{"formula": "initially clean InP(110) with 6.1 adsorbed HCl molecules per nm²", "case": "1.47 nm² surface cell", "xc": "r2SCAN+rVV10", "remark": "a rebuilt layer, which a real surface needn't reach; from a provisional projection", "mean ICOHP per H–P bond, added H with 1 P neighbours [eV]": -6.57, "mean ICOBI per H–P bond, added H with 1 P neighbours": 0.95}